We ran r2SCAN meta-GGA on an As interstitial in GaAl₇N₈ (space group Cm) (chemically ordered alloy) (remark: this charge state isn't settled) and found that its shortest As–N bond length, q = +5 is 1.78 Å, its shortest As–N bond length, q = +3 is 1.88 Å, its shortest As–N bond length, q = +2 is 1.81 Å, its shortest As–N bond length, q = 0 is 1.78 Å and its shortest As–N bond length, q = -1 is 1.86 Å.
We ran r²SCAN+rVV10 on the etch step (*Si)SiH2(OH) → *Si(OH) + SiH2(g) (SiH2 leaving) on Si(111) with one H on each top Si atom (surface unit cell of 1.15 nm²) (remark: the saddle covers only part of the step) and found that its Si-O separation at the saddle point (bond formed in the reaction) is 1.83 Å, its r(Si-O) at the TS, bond broken is 1.83 Å, its Si-Si interatomic distance at the saddle point, a bond the reaction breaks is 2.55 Å and its ν_imag of the transition state (lower bound) is 47 cm-1.
We ran ωB97M-V//ωB97X-D3(BJ) on the dissociation of TaCl₅(OH₂) into TaCl₄(OH₂) and Cl in the gas phase (remark: not checked against measurements) and found that its bond dissociation energy D_0 is 3.55 eV.
When gaseous Ni(CO)3(N2) (name: tricarbonyl(dinitrogen)nickel) is calculated with B2GP-PLYP-D3(BJ)//ωB97X-D3(BJ) (remark: not checked against measurements; the double hybrid and the other functionals disagree; an electronic state is unsure), the VIE is 10.24 eV.
We ran optB88-vdW//r²SCAN+rVV10 on the reaction Hf(NMe2)4 → C8H23HfN4* + H* (by C-H scission; Hf(NMe2)4 = tetrakis(dimethylamido)hafnium) at a full inhibitor layer of CF3COOH (bound by CF3COOH → C2O2F3* + ½ H2; 6.3 per nm²) on bare Ru(0001) surface (1.57 nm² surface unit cell) (remark: not checked against measurements; other bonds change too; the inhibitors move aside, over an unknown barrier) and found that its reaction energy to the adsorbed products, relative to the separated reactants is 0.79 eV.
When the band of the As-H stretch of AsH bonded to three Ga (6 modes per cell) on GaAs(110), with one OH on each top Ga and one H on each top As (1.4 nm² cell) is calculated with rev-vdW-DF2, the harmonic freq. (intensity-weighted avg.) is 2129 cm-1.
We ran scalar-relativistic MP2 on an isolated system of two neutral cesium atoms (lowest-energy state found, with respect to the isolated atoms) (remark: not checked against measurements) and found that its potential energy of interaction with the atoms 1.5 Å apart is 74.95 eV, its potential energy of interaction with the atoms 1.6 Å apart is 56.30 eV, its potential energy of interaction with the atoms 1.8 Å apart is 30.56 eV, its potential energy of interaction with the atoms 2 Å apart is 16.86 eV, its potential energy of interaction with the atoms 2.2 Å apart is 9.382 eV and its potential energy of interaction with the atoms 2.4 Å apart is 5.238 eV.
We ran r2SCAN meta-GGA on monoclinic (P21/c) ZrO2 with S on 6.25% of the anion sites (fully relaxed Zr₃₂O₆₀S₄ supercell) (remark: not checked against measurements) and found that its one third of the trace of the optical dielectric tensor is 5.36.
We ran r²SCAN with HSE06 band edges on a Sb atom occupying a Sc lattice site in ScAl₇N₈ (space group Cm) (chemically ordered alloy) and found that its max. stable charge state q is 2 e.
When the second transition state in the aqueous cleavage of the Si-O bond of SiF3-OB(OH)2 (a cluster model of borosilicate glass) by HF with H3O⁺ (3 further explicit waters, etchant at 1 mol/L, its parts already together, associative path; at this point: Si-O forms and H transfer) is calculated with B3LYP-D4/C-PCM (remark: a structure keeps a stray imaginary mode), the Si–O distance to the leaving group is 1.830 Å, the imaginary frequency (absolute value) is 49 cm-1, the d(Si–O) of the forming bond is 3.150 Å and the ∠(forming bond, bond to LG) is 79 degrees.
When gaseous GeH3(SH) is calculated with PBE0-D3(BJ), the μ is 1.32 D, the orbital energy of the HOMO is -7.31 eV, the calculated H-L gap is 6.79 eV, the zero point energy is 85.1 kJ mol⁻¹, the molar entropy under standard conditions of pressure, 298 K is 287 J/(mol K) and the harmonic wavenumber of the most intense infrared absorption is 2153 cm-1.
We ran TASK on H interstitial near the Si(001) interface with Si₄O₅N₂ (0.5 Å deep in the Si from interface 2, bonds to 1 N at charge +1 vs. 1 Si at charge -1) (remark: one site in one model; a metastable level in HSE06; its depth differs with its charge; the same calculation in HSE06 missed its lab check) and found that its trap energy E_T − E_V for the +1/0 transition, referenced to the Si valence band is 0.90 eV.